Measurements on LaMg (Pm-3m) find a band gap of 0 eV (a metal, no gap). DFT-r2SCAN predicts that B2 LaMg (#221) has a calculated VBM–CBM gap of 0.00 eV. PBE0 predicts that antifluorite lithium sulphide (#225) has a calculated VBM–CBM gap of 5.05 eV.